DFT results

HISS run on an O vacancy with added S near the interface of amorphous HfO2 on amorphous In3GaZn2O8, 0.5 Å into the amorphous In3GaZn2O8 from interface 1 (remark: one site in one model; a metastable level in HSE06; the glass itself may hold the carrier; includes a wider rearrangement of the stack; the same calculation in HSE06 missed its lab check) finished: transition level above valence band of amorphous In3GaZn2O8 (+3/+2) = 0.73 eV